single Ir adatom at an A-type step on Ir(111) with 50% Ag in the edge row, at every other site by transition-state theory on PBEsol with r2SCAN+rVV10's prefactor (remark: the same calculation in r2SCAN+rVV10 missed its lab check on barriers; the adatom is metastable, as it's lower once it enters or rearranges the surface; the added element's arrangement is assumed; the prefactor is assumed, and may be tenfold off) → step-edge exchange rate per path for adatom descent at 25 °C 1700 s⁻¹, step-edge exchange rate per path for adatom descent at 100 °C 130000 s⁻¹, step-edge exchange rate per path for adatom descent at 250 °C 1.7e+07 s⁻¹, step-edge exchange rate per path for adatom descent at 400 °C 2.5e+08 s⁻¹
isolated Ir adatom at the B-type step (triangular microfacet) on Cu(111) by transition-state theory on PBEsol with r2SCAN+rVV10's prefactor (remark: the same calculation in r2SCAN+rVV10 missed its lab check on barriers; the adatom is metastable, as it's lower once it enters or rearranges the surface; the prefactor is assumed, and may be tenfold off; only a scale, as the barrier is under 3 kT) → step-edge exchange rate per path for adatom descent at 25 °C 1.3e+11 s⁻¹, step-edge exchange rate per path for adatom descent at 100 °C 2.3e+11 s⁻¹, step-edge exchange rate per path for adatom descent at 250 °C 4.2e+11 s⁻¹, step-edge exchange rate per path for adatom descent at 400 °C 5.9e+11 s⁻¹
single Rh adatom at a B-type step on Rh(111) with 50% Ag in the edge row, at every other site by transition-state theory on r2SCAN+rVV10 with PBEsol's prefactor (remark: this method missed its lab check on barriers; the adatom is metastable, as it's lower once it enters or rearranges the surface; the slab's magnetism may be an artefact; the added element's arrangement is assumed; the prefactor is assumed, and may be tenfold off) → step-edge exchange rate per path for adatom descent at 25 °C 4.2e+08 s⁻¹, step-edge exchange rate per path for adatom descent at 100 °C 2.3e+09 s⁻¹, step-edge exchange rate per path for adatom descent at 250 °C 1.6e+10 s⁻¹, step-edge exchange rate per path for adatom descent at 400 °C 4.8e+10 s⁻¹
a single Ni adatom at an A step (with a square microfacet) of Co(0001) by transition-state theory on r2SCAN+rVV10 with RPBE's prefactor (remark: this method missed its lab check on barriers; the prefactor is assumed, and may be tenfold off; only a scale, as the barrier is under 3 kT) → step-edge exchange rate per path for adatom descent at 400 °C 1.4e+11 s⁻¹